DFT results

| Crystal | Symmetry | System | Theory | Remark | Result |
|---|---|---|---|---|---|
| InMe3 adsorbed on bare Ge(100), with buckled dimers (p(2×2)) | - | coverage 0.78 per nm², reacted: split into InC2H6 (on Ge) and CH3 (on Ge), 1 In-C bond opened | r2SCAN+rVV10 | this method missed its lab check | energy change on reactive adsorption of the gas-phase molecule (negative if exothermic) -2.47 eV |
| COOH* dissociation into CO* and OH* on Mo(111) | - | - | r2SCAN+rVV10//rev-vdW-DF2 | not checked against measurements | reaction energy for separately adsorbed reactants and products -1.06 eV |
| amorphous multicomponent oxide with In, Ga and Zn cations in a mole ratio of 3:1:2 | - | In atom (bonded to 5 O at 2.04 to 2.21 Å), pristine, quenched model 4 | HSE06 on r2SCAN geometries | such values missed their lab check, which had only other elements; a learned potential made the glass | nuclear quadrupole interaction constant C_Q(¹¹⁵In) -205 MHz |
| fluorinated monoclinic HfO2(-111) surface at a F coverage of 18.3 nm⁻² | - | reaction HfCl* + F* + SiCl4(g) → HfCl2* + SiFCl3(g) at a top Hf atom (originally bonded to already come out onto the surface, 6.3 Å from its site, and has 6 F), rebuilt surface structure, A_cell = 1.31 nm² | rev-vdW-DF2//r2SCAN+rVV10 | not checked against measurements; the surface has many rebuilt forms, and lower ones may exist; the surface is metastable, as it has a lower form | reaction energy ΔE for taking up the ligand -0.22 eV |
| free-standing α-Al2O3(11-20) slab (corundum, R-3c) with 6 cation layers | - | indexed in a 4.8 × 4.8 × 13.0 Å basis, double-sided HF adsorption, 4 per side per 36 Å² cell | one-shot HSE06 on r2SCAN+rVV10 orbitals and geometries | not checked against measurements; some molecules are loosely bound and turn easily; sensitive to the arrangement of H | ΔIP vs. bare film (bulk VBM reference, mean of both surfaces) -0.78 eV |
| amorphous In-Ga oxide (In:Ga = 1:2) | - | O atom (bonded to 2 In and 1 Ga; 2.98 Å from the defect) at interstitial H (charge +1; as a hydroxyl; nearest metals Ga at 2.5 Å, In at 2.6 Å, In at 2.6 Å, In at 2.9 Å and In at 2.9 Å) | HSE06 on r2SCAN geometries | such values missed their lab check; a learned potential made the glass; includes a lasting rearrangement of the glass | nuclear quadrupole coupling constant C_Q of ¹⁷O 6.27 MHz |
| a-HfO2 (6.7 OH/nm²) | - | reaction O-H* + Ru(EtCp)(dmpd) → O-Ru(dmpd)* + EtCpH (Ru(EtCp)(dmpd) = (2,4-dimethylpentadienyl)(ethylcyclopentadienyl)ruthenium), lateral cell area 1.19 nm², under 10 Pa of gas | transition-state theory on HSE06-D3(BJ)//r2SCAN+rVV10 | r2SCAN+rVV10 missed its lab check on sticking probabilities; crowded by its periodic images; one patch of a glass that a learned potential made; with estimated vibrations | log10(net TOF / s⁻¹) at 150 °C, without competing reactions -15.6; log10(net TOF / s⁻¹) at 250 °C, without competing reactions -10.4; log10(net TOF / s⁻¹) at 350 °C, without competing reactions -8.5; log10(net TOF / s⁻¹) at 450 °C, without competing reactions -7.6 |
| gaseous RhOBr⁻ | - | quartet, anion of: bromooxorhodium | ωB97X-D3(BJ) | - | zero-point energy 0.079 eV |
| bare (0001) face of ruthenium | - | bis(2,4-dimethylpentadienyl)ruthenium adsorbed, 1.01 nm² surface unit cell | optB88-vdW//r2SCAN+rVV10 | not checked against measurements; crowded by its periodic images; the adsorbed molecule has a nearly broken bond | molecular adsorption energy (negative if bound) -2.71 eV |
| unsupported (101) nanosheet comprising 5 cationic layers of t-ZrO2 (P42/nmc) | - | Miller indices refer to a 3.6 × 3.6 × 5.2 Å cell, 1 O per 45 Å² cell on each surface replaced by 2 Cl each | PBEsol on r2SCAN+rVV10 geometries | not checked against measurements | surface energy σ (mean of both faces, relative to the crystal and free HCl and H2O at 0 K) 0.5 J m⁻²; energy with respect to the bulk monoclinic (P21/c) phase and isolated HCl and H2O molecules at 0 K 216.1 meV per cation; bulk energy of the parent phase with respect to monoclinic P21/c bulk 78.7 meV per cation; ΔE_rxn per O exchanged for 2 Cl (clean-slab reference, HCl consumed, H2O formed, negative if favored) -2.006 eV; magnitude of the vacuum-level step across the film 0.00 eV |
| Ni3Al | Pm-3m | Cl trapped at a vacancy of Al, Cl next to 12 Ni, including the vacancy's formation, Cl taken from HCl with release of H2, removed Al referred to the pure element | RPBE on rescaled r2SCAN geometries | not checked against measurements; run without spin, though r2SCAN would give the crystal moments | dissolution energy neglecting zero-point vibrations 5.12 eV; impurity solution energy after r2SCAN zero-point correction 5.10 eV |
| Ge-doped t-Hf0.5Zr0.5O2 (P42/nmc, 6.25% Ge on cation sites) | - | in-plane lattice fixed to the polar phase's (111) plane at +1% biaxial strain, most stable orientation of this phase, one Hf15Zr15Ge2O64 special quasirandom structure | r²SCAN | the same calculation in r2SCAN+rVV10 missed its lab check; the tetragonal cell is distorted, and is tetragonal only on average | one third of the trace of the static dielectric tensor at fixed strain 35.6; static permittivity normal to the film at fixed strain, with its fourfold axis at about 55° to the film's normal 38.9; smallest principal static relative permittivity, strain-clamped 19.5; middle eigenvalue of the static dielectric tensor at fixed strain 40.8; highest principal component of the static clamped-strain permittivity 46.5 |
| a-InGaZnO4 cooled at a rate of 3 × 10¹² K/s | - | In atom (bonded to 5 O at 2.07 to 2.27 Å), pristine, quenched model 1 | r²SCAN | such values missed their lab check, which had only other elements; a learned potential made the glass | nuclear quadrupole interaction constant C_Q(¹¹⁵In) 95 MHz; η (EFG) 0.59 |
| activated complex in the gas-phase addition reaction between WO2Cl2 and SiH4 that gives W(SiH3O)(OH)Cl2 | - | on the singlet surface | ωB97X-D3(BJ) | - | distance between the H and Si atoms of the bond being broken 1.84 Å; bond order (Mayer) of the H–Si bond undergoing cleavage 0.42; r(H–O) for the bond being formed 1.20 Å; H–O Mayer bond order (forming bond) 0.51; r(Si–O) for the bond being formed 1.94 Å; Si–O Mayer bond order (forming bond) 0.64 |
| thermal ALD of rhodium on Rh(211) with [RhCl(PF3)2]2 as the precursor and O3 as the co-reactant | - | doses: 10 Pa for 2 s then 100 Pa for 10 s, with 5 s purges | a mean-field microkinetic model on rev-vdW-DF2 (worse than guessing on published processes) | this model missed its lab check; every site acts as a step edge in the model; saturation is unsure, as dense layers rebuild the surface; by-products leave only because the model's crowding weakens their binding; unlimited, CVD-like growth from an endless supply of gas, with solid RhO2 favoured | net areal density of Rh atoms added per cycle at 400 °C 17 atoms/nm² |
| reaction Br2* → 2 Br* on Si-terminated TaSi2(10-12) | - | - | rev-vdW-DF2 | the saddle is mainly another motion than the bond's breaking; a reactant or product has no intact minimum | transition-state Br–Br bond length for the bond being broken 2.67 Å; ν‡ (magnitude of the imaginary frequency, fixed slab) 12 1/cm; q_ads(TS), net Bader charge -0.58 e |
| Ge on Zn's site with added H near the interface of amorphous HfO2 on amorphous InGaZn4O7 | - | 2.3 Å into the amorphous InGaZn4O7 from interface 1 | HISS | one site in one model; shallow levels aren't counted | stable charge q between the valence and conduction band edges of a-InGaZn4O7 3 e |
| the reaction SiI3OC(CH3)(CHC(CH3)(O))* → SiI2OC(CH3)(CHC(CH3)(O))* + I* on Ru/Si-terminated CsCl-type RuSi(110) | - | - | RPBE//rev-vdW-DF2 | it probably has a faster way to split | saddle-point energy with respect to the gaseous reactant 1.09 eV |
| bare (111) face of copper | - | reaction Hf(OtBu)4 → Hf(OtBu)3* + OtBu* (Hf(OtBu)4 = tetrakis(tert-butoxo)hafnium) at a full inhibitor layer of butylphosphonic acid (bound by BuPO3H2 → PC4H10O3* + ½ H2; 5.4 per nm²), lateral cell area 1.48 nm², under 10 Pa of gas | transition-state theory on rev-vdW-DF2//r2SCAN+rVV10 | not checked against measurements; a structure isn't fully relaxed; a surface atom is drawn up, over an unknown barrier; from a constrained structure, not a true saddle; its electronic state is in doubt; with estimated vibrations | base-10 logarithm of the unimolecular rate constant from the adsorbed state in s⁻¹ at 250 °C -26.2 |
| gas-phase abstraction Nb((CH3)3CN)(N(CH3)2)3 + H → Nb(CH3C(CH2)(CH3)N)(N(CH3)2)3 + H2 | - | - | ωB97X-D3(BJ) | - | entropy of reaction at 298 K and 1 bar 43.1 J/(mol K); ΣZPE(products) − ΣZPE(reactants) -13.0 kJ mol⁻¹ |
| otherwise clean Si(001)-2×1 | - | reaction GeH2* → GeH* + H* (decomposition of an adsorbed fragment; the group's H moves to a surface Si atom that is two bonds from its site) bridging the two atoms of one dimer (Si and Si), 2.36 nm² cell | transition-state theory on RPBE//r2SCAN+rVV10 | r2SCAN+rVV10 missed its lab check on barriers; the path was followed in a higher electronic state | log10(k/s⁻¹) at 400 °C 7.9; log10(k/s⁻¹) at 600 °C 9.1; log10(k/s⁻¹) at 800 °C 9.8; log10(k/s⁻¹) at 1000 °C 10.3 |
| polar orthorhombic (Pca21) Hf0.5Zr0.5O2 with Ge on 3.12% of the cation sites and uncompensated vacancies on 3.12% of the O sites | - | stress-free, one quasi-random Zr16Hf15GeO62 cell, uniform polarization reversal with the polar and spacer layers swapping roles | r2SCAN+rVV10 | not checked against measurements; another path to the same state is lower | transition-state energy for polarization switching, relative to the initial polar state 107.5 meV per formula unit |
| substitutional Cl at the O site in a-InGaZnO with In:Ga:Zn = 1:2:1 | - | EF = E_CBM, μ referenced to ½Cl2 and ½O2 | DD-PBE0 | a learned potential made the glass; not checked against measurements; some of its traps are shallow in r2SCAN, and may ionise in a larger cell | standard deviation of the formation energy over sites, charge state -1 0.62 eV |
| amorphous InGaO_x (In/Ga = 1/1) | - | O atom (bonded to 1 In and 2 Ga; to 2 In and 2 Ga without the defect; 2.27 Å from the defect) at an O vacancy (charge +2; the missing O was bonded to 1 In and 2 Ga; nearest metals Ga at 1.8 Å, In at 2.3 Å, Ga at 2.7 Å, Ga at 2.8 Å and In at 3.2 Å) | r²SCAN | such values missed their lab check; a learned potential made the glass; includes a lasting rearrangement of the glass | nuclear quadrupole coupling constant C_Q of ¹⁷O -3.56 MHz; η (EFG) 0.87 |